First-principles data

| Crystal | Space group | Method | Remark | Formation energy from the elements [eV/atom] | measured |
|---|---|---|---|---|---|
| Cd4KRbCs2Sb2As2 | P1, triclinic | vdW-DF2 | doubtful: it includes the strain energy of another functional's geometry | -0.38 | - |
| NiTi2O5 | Cmcm | HSE06 hybrid DFT | - | -2.77 | - |
| LiCN | Pnma, orthorhombic | DFT (PBEsol) | - | -0.21 | formation enthalpy = -121 kJ/mol |
| MnCr5 | C2/m, monoclinic | DFT-LDA | doubtful: it includes the strain energy of another functional's geometry | 0.02 | - |